First-principles data

Crystal  Symmetry  Functional  Calculated E<sub>g</sub> [eV]
PdGeI4  I4/mcm  HSE06  1.11
Mn<sub>4</sub>Fe<sub>5</sub>Co<sub>6</sub>Si<sub>5</sub>  I-4, #82  r2SCAN  0.00